Calculated properties

a free-standing (111) film of 5 cation layers cut from monoclinic (P21/c) Hf0.5Zr0.5O2 (Hf and Zr in alternate planes, with 5 H2O taken up on each face per 49 Å² cell) was studied in r2SCAN+rVV10 (remark: not checked against measurements; some molecules are loosely bound and turn easily; sensitive to the arrangement of H), where its magnitude of the difference between its faces' vacuum levels equals 0.09 eV and its change in ionisation energy from the bare film (from the bulk band edge, mean of both faces) equals -1.85 eV. a T-phase (P42/nmc) ZrO2 (110) film with 6 layers of metal ions and vacuum on both sides (hkl in the 3.6 × 3.6 × 5.2 Å cell setting, 1 H2O/26 Å² adsorbed on each face) was studied in LDA on r2SCAN+rVV10 geometries (remark: not checked against measurements; it may have no barrier to the lower form; sensitive to the arrangement of H; only metastable), where its magnitude of the difference between its faces' vacuum levels equals 0.09 eV. an unsupported (010) nanosheet comprising 6 cationic layers of orthorhombic Pca21-HfO2 (P ∥ c, 2 NH3(ads) per face, 26 Å² cell) was studied in HSE06 on r2SCAN+rVV10 geometries (remark: not checked against measurements; sensitive to the arrangement of H), where its magnitude of the difference between its faces' vacuum levels equals 0.01 eV and its change in ionisation energy from the bare film (from the bulk band edge, mean of both faces) equals -2.60 eV.